Computed values

Si (Fd-3m), Cr on Si's site at the 90° Shockley partial, Burgers vector 1/6⟨112⟩, line along ⟨110⟩, glide plane (111), core structure: glide set, with the double-period reconstruction, one defect per 15.4 Å of line
functional: r²SCAN
remark: not checked against measurements
transition level above the bulk valence band (0/-1, at the core): 0.22 eV
transition level above the bulk valence band (0/-1, in the bulk): 0.77 eV